Task: estimate the HSE06 hybrid DFT result for CsCl-type AlRh (r2SCAN-relaxed structure).
Answer: ballistic conductance per area (across the (001) plane) 0.437 ×10¹⁵ S/m², ballistic conductance per area (across the (110) plane) 0.387 ×10¹⁵ S/m² and ballistic conductance per area (across the (111) plane) 0.392 ×10¹⁵ S/m²

Q: What does r2SCAN meta-GGA give for Pt2SnY (space group P6_3/mmc) (r2SCAN-relaxed structure)?
A: The ballistic conductance per area (across the (0001) plane) is 0.348 ×10¹⁵ S/m², the ballistic conductance per area (across the (10-10) plane) is 0.581 ×10¹⁵ S/m², the ballistic conductance per area (across the (11-20) plane) is 0.563 ×10¹⁵ S/m² and the ballistic conductance per area (across the (10-11) plane) is 0.553 ×10¹⁵ S/m².

Q: What does HSE06 hybrid DFT give for Hf2InPd2 (space group P4/mbm) (remark: not checked against measurements; the lattice has imaginary phonons at 295 K in one or more functionals)?
A: The ballistic conductance per area (across the (001) plane) is 0.706 ×10¹⁵ S/m², the ballistic conductance per area (across the (100) plane) is 0.276 ×10¹⁵ S/m², the ballistic conductance per area (across the (110) plane) is 0.254 ×10¹⁵ S/m², the ballistic conductance per area (across the (101) plane) is 0.655 ×10¹⁵ S/m², the ballistic conductance per area (across the (111) plane) is 0.618 ×10¹⁵ S/m² and the ballistic conductance per area (mean over all planes) is 0.453 ×10¹⁵ S/m².

Q: What does r2SCAN meta-GGA give for Ca5Hg3 (space group I4/mcm) (r2SCAN-relaxed structure)?
A: The ballistic conductance per area (across the (001) plane) is 0.365 ×10¹⁵ S/m², the ballistic conductance per area (across the (100) plane) is 0.301 ×10¹⁵ S/m², the ballistic conductance per area (across the (110) plane) is 0.320 ×10¹⁵ S/m², the ballistic conductance per area (across the (101) plane) is 0.332 ×10¹⁵ S/m² and the ballistic conductance per area (across the (111) plane) is 0.333 ×10¹⁵ S/m².